DFT results

DFT-PBEsol predicts that antipolar Hf0.5Zr0.5O2 (orthorhombic, Pbca, No. 61) with site occupancies of 6.25% V (cation) and 3.12% N (anion) (zero stress, one Hf15Zr15V2O62N2 special quasirandom structure (SQS)) (remark: not checked against measurements) has a ΔE relative to the polar Pca2_1 phase of -6.2 meV per formula unit.
harmonic transition-state theory on RPBE//rev-vdW-DF2 gives the surface step CH3N(CH2)CH2* + O* → CH3N(CH)CH2* + OH* on the (110) face of molybdenum a base-10 logarithm of the per-site forward rate constant in s⁻¹ at 200 °C and unit coverages of -0.7, a base-10 logarithm of the per-site forward rate constant in s⁻¹ at 300 °C and unit coverages of 1.7, a base-10 logarithm of the per-site forward rate constant in s⁻¹ at 400 °C and unit coverages of 3.3 and a log10 of the backward rate constant in site⁻¹ s⁻¹ at 300 °C and unit coverages of 8.1.
r2SCAN+rVV10//rev-vdW-DF2 gives an adlayer of NH on Pt(111) (1.29 nm² cell) (remark: the surface itself rearranges; may be far too high, as forms that rebuild the surface were set aside) an average formation energy per adsorbed species at 13.2 per square nanometre, relative to NH3 and H2 in the gas phase of 1.51 eV.
ωB97X-D3(BJ) predicts that the transition state of the gas-phase reaction Si(CH3)2(N(CH3)2)2 + Si(CH3)(OSiH3)3 → Si(CH3)3(N(CH3)2) + Si(OSiH3)3(N(CH3)2) (singlet path; second reactant: a molecular model of a methyl; surface modeled: a low-k organosilicate) has a d(Si–N) of the forming bond of 1.81 Å and a MBO of the forming Si–N bond of 0.85.
r2SCAN-D4//ωB97X-D3(BJ) gives the gas-phase reaction WCl5 + Si(OCH3)(OSiH3)3 → W(CH3O)Cl4 + SiCl(OSiH3)3 (second reactant: a molecular model of a methoxy group; surface modeled: silica) (remark: not checked against measurements; strong spin-orbit coupling is left out) a Δ_rH(298 K) of -23.9 kJ mol⁻¹.
DFT-PBEsol predicts that the Cr interstitial in 4H-carborundum (most stable configuration on the diffusion path) (remark: not checked against measurements) has a V_rel (q = 0) of 6.8 Å3.
DFT-r2SCAN gives ZnO (P63mc) with F on 2.78% of the O sites (1.2×10²¹ cm⁻³) (periodic array of neutral dopants, at the undoped r2SCAN lattice, no spin-orbit coupling) (remark: not checked against measurements) a band velocity at the Fermi surface normalized to the undoped band's (corrected for the dopant array's band folding) of 0.99, a spectral weight of the unfolded band at the Fermi surface of 98 %, a F band character at E_F of 0.9 % and a pre-doping band weight on the replaced atom at E_F of 1.6 %.
transition-state theory on optB88-vdW//r2SCAN+rVV10 gives the reaction Ru(tmm)(CO)3 → Ru(tmm)(CO)2* + CO* (Ru(tmm)(CO)3 = tricarbonyl(trimethylenemethane)ruthenium) at a full inhibitor layer of ethanol (bound by EtOH → C2H5O* + ½ H2; 6.7 per nm²), less one molecule per cell, on TiN (100), bare (surface cell area 1.78 nm², p = 10 Pa) (remark: not checked against measurements; the product can fall back, so it assumes a further step that takes 1 s; with estimated vibrations) a log10 of the net rate per site in s⁻¹ at 150 °C, for this reaction in the absence of competing ones of -23.9, a log10 of the net rate per site in s⁻¹ at 250 °C, for this reaction in the absence of competing ones of -21.9 and a log10 of the net rate per site in s⁻¹ at 350 °C, for this reaction in the absence of competing ones of -20.5.
r2SCAN+rVV10 predicts that an unsupported (-111) nanosheet comprising 6 cationic layers of m-HfO2 (P21/c) (clean surfaces, 1 Ba substituting for Hf and 1 O vacancy per 44 Å² cell, dopants in the surface cation layer) (remark: this method missed its lab check) has a segregation energy from the film's middle (negative if favorable) of -3.325 eV per Ba.
r2SCAN on r2SCAN+rVV10 geometries predicts that a substrate-free ultrathin HfO2 film (polar orthorhombic Pmn21 parent phase, (110) orientation, 5 cation layers) (H2O adsorbed on both surfaces at 2 per 47 Å² each, indexed to lattice parameters 3.4, 5.1 and 3.8 Å) (remark: not checked against measurements) has a ΔE vs. bulk m-phase (P21/c) and free H2O at 0 K of 239.2 meV per cation and an energy of the uncleaved crystal above the bulk monoclinic phase (space group P21/c) of 125.0 meV per cation.
r2SCAN with HSE06 band edges gives Ca on Ga's site in beta-Ga2O3 in C2/m (on the 4i site with 6 O neighbours at a mean 2.00 Å, in the growth that favours it most, with chemical potentials relative to the elements of -5.67 eV for Ca and -3.57 eV for Ga) (remark: not checked against measurements) an E_form at the VBM (q = +1) of 3.08 eV, an E_form at the VBM (q = -1) of 3.86 eV and a formation energy with the Fermi level at midgap of 1.76 eV.
RPBE + Boltzmann transport predicts that L21 MgNi2Sn (remark: the same calculation in r2SCAN missed its lab check) has a ρ_ph(295 K) of 9.72 μΩ cm, a ρ_ph(373 K) of 12.4 μΩ cm and a ρ_ph(673 K) of 22.5 μΩ cm.